First-principles data

crystal  case  theory  remark  result
a-HfO₂ slab with 6.7 surface OH per nm²  reaction [C4H9S]* + HfCpCl3 → Cl* + [C4H9S]Hf(C5H5)Cl2 (HfCpCl3 = trichloro(cyclopentadienyl)hafnium) at a full inhibitor layer of butanethiol (bound by BuSH + OH* → C4H9S* + H2O; 3.3 per nm²), 1.19 nm² cell, gas at 10 Pa  transition-state theory on optB88-vdW//r²SCAN+rVV10  not checked against measurements; in the adsorbed product the ligand only bridges to the surface; one patch of a glass that a learned potential made; with estimated vibrations  Arrhenius-form activation energy for release of the gaseous product from the surface at 250 °C 0.97 eV; decadic logarithm of the rate constant for release of the gaseous product from the surface in s⁻¹ at 250 °C 10.5
(101)-oriented α-cristobalite SiO₂ with single ≡Si–OH groups at a surface concentration of 4.9 nm⁻²  reaction O-H* + RuCp2 → O-Ru(C5H5)* + CpH (RuCp2 = bis(cyclopentadienyl)ruthenium), 1.63 nm² cell, gas at 10 Pa  transition-state theory on rev-vdW-DF2//r²SCAN+rVV10  not checked against measurements  Arrhenius-form activation energy for release of the gaseous product from the surface at 250 °C 1.63 eV; decadic logarithm of the rate constant for release of the gaseous product from the surface in s⁻¹ at 250 °C 3.0
bare Cu(111)  reaction C4H7O2* + H2O → nPrCOOH + OH* at a full inhibitor layer of butanoic acid (bound by nPrCOOH → C4H7O2* + ½ H2; 6.1 per nm²), 1.48 nm² cell, gas at 10 Pa  transition-state theory on r²SCAN+rVV10  this method missed its lab check on layers' densities and losses; may be too slow, as its settled product isn't used  Arrhenius-form activation energy for release of the gaseous product from the surface at 250 °C 0.80 eV; log10 of the prefactor of desorption of the gaseous product in s⁻¹ at 250 °C 17.6; decadic logarithm of the rate constant for release of the gaseous product from the surface in s⁻¹ at 250 °C 9.8
4H-SiC(0001), with one H on each top Si atom  reaction Ru(PhEt)(Et-chd) → Ru(PhEt)* + Et-chd (Ru(PhEt)(Et-chd) = (1-ethyl-1,4-cyclohexadiene)(ethylbenzene)ruthenium), 0.98 nm² cell, gas at 10 Pa  transition-state theory on optB88-vdW//r²SCAN+rVV10  not checked against measurements; on the hexagonally stacked one of this polytype's two terraces  Arrhenius-form activation energy for release of the gaseous product from the surface at 250 °C 0.55 eV; decadic logarithm of the rate constant for release of the gaseous product from the surface in s⁻¹ at 250 °C 11.3
NH-terminated TiN(111) (a full NH monolayer on the sites of the next N layer)  reaction N-H* + MoOCl4 → N-MoOCl3* + HCl, 0.93 nm² cell, gas at 10 Pa  transition-state theory on r²SCAN+rVV10  not checked against measurements; the path was followed in a higher electronic state  Arrhenius-form activation energy for release of the gaseous product from the surface at 250 °C 0.39 eV; log10 of the prefactor of desorption of the gaseous product in s⁻¹ at 250 °C 14.8; decadic logarithm of the rate constant for release of the gaseous product from the surface in s⁻¹ at 250 °C 11.0
native-oxide model for ruthenium consisting of a disordered RuO₂ layer on Ru(0001) with 3.8 OH per square nanometre  reaction O-H* + HfCp2Cl2 → O-Hf(C5H5)2Cl* + HCl (HfCp2Cl2 = dichlorobis(cyclopentadienyl)hafnium), 1.57 nm² cell, gas at 10 Pa  transition-state theory on rev-vdW-DF2//r²SCAN+rVV10  not checked against measurements; its electronic state is in doubt; one patch of a glass that a learned potential made  Arrhenius-form activation energy for release of the gaseous product from the surface at 250 °C 0.46 eV; decadic logarithm of the rate constant for release of the gaseous product from the surface in s⁻¹ at 250 °C 10.7
clean (0001) surface of ruthenium  reaction [C4H9S]* + AlEt3 → Et* + [C4H9S]AlEt2 (AlEt3 = triethylaluminium) at a full inhibitor layer of butanethiol (bound by BuSH → C4H9S* + ½ H2; 5.7 per nm²), less one molecule per cell,, 1.57 nm² cell, gas at 10 Pa  transition-state theory on r²SCAN+rVV10  not checked against measurements; with estimated vibrations  Arrhenius-form activation energy for release of the gaseous product from the surface at 250 °C 0.93 eV; log10 of the prefactor of desorption of the gaseous product in s⁻¹ at 250 °C 20.3; decadic logarithm of the rate constant for release of the gaseous product from the surface in s⁻¹ at 250 °C 11.3
wurtzite CoO(0001) with 5.7 bridging OH per nm² (a model of cobalt's native oxide)  reaction Ru(tmm)(CO)3 → Ru(tmm)(CO)2* + CO (Ru(tmm)(CO)3 = tricarbonyl(trimethylenemethane)ruthenium) at a full inhibitor layer of butylphosphonic acid (bound by BuPO3H2 → PC4H10O3* + H*; 2.8 per nm²), less one molecule per cell,, 1.40 nm² cell, gas at 10 Pa  transition-state theory on r²SCAN+rVV10  not checked against measurements; a product has no bond to the surface, and might desorb; the separated products may be too high; with estimated vibrations  Arrhenius-form activation energy for release of the gaseous product from the surface at 250 °C 0.49 eV; log10 of the prefactor of desorption of the gaseous product in s⁻¹ at 250 °C 15.7; decadic logarithm of the rate constant for release of the gaseous product from the surface in s⁻¹ at 250 °C 11.0
pristine amorphous Al₂O₃  reaction [C6H5N]H* + Ru(EtCp)2 → [C6H5N]Ru(EtCp)* + EtCpH (Ru(EtCp)2 = bis(ethylcyclopentadienyl)ruthenium) at a full inhibitor layer of aniline (bound by aniline → C6H6N* + H*; 2.7 per nm²), 1.11 nm² cell, gas at 10 Pa  transition-state theory on ωB97M-V//r²SCAN+rVV10  not checked against measurements; one patch of a glass that a learned potential made; the separated products may be too high; with estimated vibrations  Arrhenius-form activation energy for release of the gaseous product from the surface at 250 °C 0.80 eV; decadic logarithm of the rate constant for release of the gaseous product from the surface in s⁻¹ at 250 °C 10.2
amorphous WO₃ with 4.1 × 10¹⁴ OH/cm² (model of W native oxide)  reaction Ru(chd)(CO)3 → Ru(chd)(CO)2* + CO (Ru(chd)(CO)3 = tricarbonyl(1,3-cyclohexadiene)ruthenium), 1.46 nm² cell, gas at 10 Pa  transition-state theory on HSE06-D3(BJ)//r²SCAN+rVV10  not checked against measurements; one patch of a glass that a learned potential made  Arrhenius-form activation energy for release of the gaseous product from the surface at 250 °C 0.19 eV; decadic logarithm of the rate constant for release of the gaseous product from the surface in s⁻¹ at 250 °C 11.9
clean (110) surface of molybdenum  reaction CHO2* + H2 → HCOOH + H* at a full inhibitor layer of HCOOH (bound by HCOOH → CHO2* + ½ H2; 7.2 per nm²), 1.54 nm² cell, gas at 10 Pa  transition-state theory on r²SCAN+rVV10  this method missed its lab check on layers' densities and losses  Arrhenius-form activation energy for release of the gaseous product from the surface at 250 °C 1.20 eV; log10 of the prefactor of desorption of the gaseous product in s⁻¹ at 250 °C 17.0; decadic logarithm of the rate constant for release of the gaseous product from the surface in s⁻¹ at 250 °C 5.5
a-Si₃N₄ slab terminated by NH₂ (4.3 nm⁻²) and NH (4.3 nm⁻²)  reaction N-H* + HfCl4 → N-HfCl3* + HCl at a full inhibitor layer of (3-aminopropyl)triethoxysilane (bound by APTES → SiC9H22NO3* + H*; 1.7 per nm²), less one molecule per cell,, 1.16 nm² cell, gas at 10 Pa  transition-state theory on rev-vdW-DF2//r²SCAN+rVV10  not checked against measurements; its edge-sharing tetrahedra may be unusually reactive; one patch of a glass that a learned potential made; the separated products may be too high; the slab has a lower form; with estimated vibrations  Arrhenius-form activation energy for release of the gaseous product from the surface at 250 °C 0.60 eV; decadic logarithm of the rate constant for release of the gaseous product from the surface in s⁻¹ at 250 °C 10.0